Computed values

DFT-r2SCAN predicts that an In atom (bonded to 6 O; 3.28 Å from the defect) at an O vacancy holding one H (charge +1; as H on metal; the missing O was bonded to 1 In, 1 Ga and 1 Zn; nearest metals Ga at 1.8 Å, Zn at 2.0 Å, In at 2.2 Å, In at 3.3 Å and In at 3.7 Å) in amorphous In-Ga-Zn oxide (In:Ga:Zn = 10:1:1) (remark: not checked against measurements; a learned potential made the glass; the structure isn't a minimum in HSE06; without the cell's charged background, about 0.2 eV higher per unit of positive charge; with the core hole its sign may differ) has an initial-state chemical shift of the In 1s binding energy from its mean in the defect-free film of -0.57 eV and an initial-state chemical shift of the In 1s XPS binding energy from the same atom's defect-free value of -0.01 eV.
DFT-r2SCAN gives an In atom (bonded to 6 O; 3.39 Å from the defect) at an O vacancy with one H 3.5 Å away (charge -1; as H on metal; the missing O was bonded to 1 In and 2 Ga; the metals nearest to the vacant site are In at 1.5 Å, Ga at 1.7 Å, In at 2.6 Å, Ga at 2.9 Å and Ga at 3.2 Å) in amorphous oxide with a metal composition of In:Ga:Zn = 1:2:1 (remark: not checked against measurements; a learned potential made the glass; metals trap two of the electrons, and in HSE06 such forms are almost never as stable as charge +1; without the cell's charged background, about 0.2 eV higher per unit of positive charge; with the core hole its sign may differ) an initial-state chemical shift of the In 1s binding energy from its mean in the defect-free film of -0.53 eV and an initial-state chemical shift of the In 1s XPS binding energy from the same atom's defect-free value of -0.29 eV.